Simulation summary

At the mBEEF level, the (110) surface of CrRh<sub>8</sub> [No. 139] (11.3 Å slab) shows an electron work function of 4.89 eV.